DFT results

Ta3W2Co [P4/mmm, #123] (on the lattice of Ta3W2Mo) was studied in WC, where its theoretical band gap equals 0.00 eV.